DD-r2SCAN + one-dimensional multiphonon theory with HSE06 coupling run on m-hafnium oxide, titanium interstitial (Ti(i)), total spin moment of 1 μB in the -1 charge state and 0 μB in the -2 charge state (remark: such values missed their lab check badly, and real capture can be far faster) finished: direct multiphonon capture cross-section at 300 K (electron capture at charge -1) = 1e-16 cm²
r2SCAN + one-dimensional multiphonon theory with HSE06 coupling run on 4H-SiC (P63mc), vacancy of C next to a vacancy of C, on the hexagonal site of C and the quasi-cubic site of C, net spin 0 μB at charge +2 and 1 μB at charge +1 (remark: from an extrapolated curve; other routes probably dominate; such values missed their lab check badly, and real capture can be far faster) finished: direct multiphonon capture cross-section at 300 K (electron capture at charge +2) = 3e-20 cm²
HSE06 + one-dimensional multiphonon theory run on β-silicon nitride (P63/m, No. 176), vacancy–silicon complex (V(N)–Si(N)), 3-fold Si-coordinated N site (mean distance 1.73 Å) and 3-fold Si-coordinated N site (mean distance 1.74 Å), total magnetic moment 0 μB for q = +2 and 1 μB for q = +1, metastable configuration for q = +2 (remark: depends on where the coupling is taken; such values missed their lab check badly, and real capture can be far faster) finished: direct multiphonon capture cross-section at 300 K (hole capture at charge +1) = 3.7e-19 cm², direct multiphonon capture cross-section at 150 K (hole capture at charge +1) = 2.3e-20 cm², direct multiphonon capture cross-section at 450 K (hole capture at charge +1) = 1.4e-18 cm², direct multiphonon capture coefficient at 300 K (hole capture at charge +1) = 4.2e-12 cm³/s, activation energy of the capture cross-section near 300 K (hole capture at charge +1) = 0.09 eV